| compound | symmetry | theory | aggregate shear-wave velocity VS [km s⁻¹] | θD from the mean sound velocity [K] |
|---|---|---|---|---|
| C1 Si5 | No. 44 | PBEsol | 5.346 | 697.1 |
| K1 Na5 O2 S1 | No. 8 | PBEsol | 2.638 | 315.3 |